Simulation summary

Compound; Space group; System; Method; Calculated bandgap energy [eV]
Ti₄AlGeN₂(11-20) surface; P-6m2; 7.4 Å film; HSE06; 0.00